Computed values

Task: estimate the r²SCAN result for NbTc2As [Fm-3m].
Answer: mass per unit volume 10.16 g cm⁻³, ΔE vs. competing phases 171 meV/atom, cohesion energy 5.67 eV atom⁻¹ and N(E<sub>F</sub>) 0.19 per eV per atom

Task: estimate the r2SCAN+rVV10 result for CoRhO<sub>2</sub>(OH)<sub>2</sub> [Cm].
Answer: mass per unit volume 5.51 g cm⁻³ and cohesion energy 4.45 eV atom⁻¹

Q: What does r²SCAN give for the (010) surface plane of gallium aluminum oxide GaAl<sub>3</sub>O<sub>6</sub> [Cm]?
A: The surface energy σ is 2.15 J/m2.

Task: estimate the HSE06+D3 result for LiMgBN<sub>2</sub> [P4/nmm].
Answer: volume 12.8 A^3/atom

Task: estimate the r2SCAN+U, scaled to measurement result for the barium zinc bromide BaZnBr<sub>4</sub> [I4<sub>1</sub>/a].
Answer: Mn²⁺ emission energy (r2SCAN+U) 2.34 eV

Task: estimate the PBEsol result for CH<sub>3</sub>/H-functionalized Ge(111) (CH<sub>3</sub>:H = 2:1, ε = −0.5%) (remark: counted from the hydrogen-terminated face).
Answer: induced surface stress 0.0496 N/m

Q: What does r²SCAN give for the (10-11) surface plane of neodymium beryllium titanium oxide Nd<sub>2</sub>BeTiO<sub>6</sub> [R-3]?
A: The surface energy σ is 1.03 J/m2.

Task: estimate the r2SCAN+rVV10 result for the strontium tin sulfide SrSnS<sub>2</sub> [P2<sub>1</sub>/m].
Answer: ΔE<sub>f</sub> -1.46 eV atom⁻¹

Q: What does r²SCAN give for InP: the InP(110) surface with 2 O and 1 S added, structure a30c05?
A: The energy relative to the initial configuration is -4.28 eV.

Q: What does VASP (PBEsol) give for GaSb doped to 10^20 cm⁻³ with zinc, grown at 700 °C in 10^−1 bar of hydrogen with the anion chemical potential a fraction 0.75 of the way from the anion-poor to the anion-rich limit, and subsequently annealed at 400 °C?
A: The log₁₀ of the free-hole density n<sub>h</sub> in cm⁻³ is 20.00, the acceptor ionisation energy is 0.0105 eV, the log₁₀ of the solubility C<sub>sol</sub> in cm⁻³ is 20.75 and the supersaturation in energy terms is -0.531 eV.

Task: estimate the r²SCAN result for the thulium iridium phosphide TmIr<sub>2</sub>P<sub>2</sub> [P4/nmm].
Answer: ΔE<sub>f</sub> -1.06 eV atom⁻¹

Q: What does r²SCAN give for rhombohedral K2LiAlF6 [R-3m]?
A: The ΔE<sub>f</sub> is -3.49 eV atom⁻¹.

Task: estimate the r²SCAN result for Os4AlSi3 [I4/mmm].
Answer: mass per unit volume 14.17 g cm⁻³, ΔE vs. competing phases 9 meV/atom, cohesion energy 6.67 eV atom⁻¹ and N(E<sub>F</sub>) 0.30 per eV per atom

Task: estimate the r²SCAN result for Be2PO3(BO3) [P21].
Answer: ΔE<sub>f</sub> -2.70 eV atom⁻¹

Q: What does r²SCAN give for the (110) surface plane of barium platinum silicide BaPtSi [P2<sub>1</sub>3]?
A: The surface energy σ is 0.91 J/m2.

Task: estimate the r²SCAN result for the (106) surface plane of calcium yttrium copper silicide CaY<sub>2</sub>Cu<sub>3</sub>Si<sub>3</sub> [Amm2].
Answer: surface energy σ 1.18 J/m2